Calculated properties

In2GaSb3 (space group Cc) was studied in SevenNet-0 (machine-learned potential), where its bulk modulus equals 37 GPa.